DFT results

Q: What does DFT (PBEsol) give for TaW4MoN6 [P-6m2] (under biaxial strain of +3% in the (11-20) plane, other dimensions fixed)?
A: The DOS near E_F (about ±0.4 eV) is 0.517 states/eV per atom, the strain energy per atom is 48.68 meV per atom and the half-trace of the in-plane stress tensor (compression negative) is 24.59 GPa.

Task: estimate the r2SCAN+SOC result for Sr4In2Hg6Sn3Ge5 [Fmm2].
Answer: DOS near E_F (about ±0.4 eV) 0.260 states/eV per atom

Q: What does DFT (r2SCAN) give for Ag2Cu4Ni3Sn3 [P3m1]?
A: The DOS near E_F (about ±0.4 eV) is 0.379 states/eV per atom.

Q: What does DFT (r2SCAN) give for K2VBr6 [Fm-3m] (without spin polarization)?
A: The DOS near E_F (about ±0.4 eV) is 0.823 states/eV per atom.